Calculated properties

compound  symmetry  theory  remark  highest Γ-point phonon frequency [cm-1]
Sr2HgPAs  Cmc2_1  DFT-PBEsol  without LO-TO splitting  250